First-principles data

The (0001) facet of iridium aluminum silicide (IrAlSi6) (R-3m, No. 166) was studied in r2SCAN, where its electron work function equals 5.3 eV. the A15 W3Si(100) surface was studied in r2SCAN, where its electron work function equals 4.5 eV. Within r2SCAN, the (41-50) facet of osmium silicide (OsSi7) (R-3, No. 148) is found to have an electron work function of 4.8 eV. The (210) surface of Y3InN (Pm-3m) was studied in r2SCAN, where its electron work function equals 3.2 eV.